Computed values

BiPd9Sc2 (P4/mmm) was studied in r²SCAN, where its average QTAIM charge of Sc equals 1.67 e, its average QTAIM charge of Pd equals -0.45 e and its average QTAIM charge of Bi equals 0.71 e.
Ce2Tc2Si2C (C2/m) was studied in r²SCAN, where its average QTAIM charge of Ce equals 1.52 e, its average QTAIM charge of Tc equals -0.32 e, its average QTAIM charge of Si equals -0.54 e and its average QTAIM charge of C equals -1.34 e.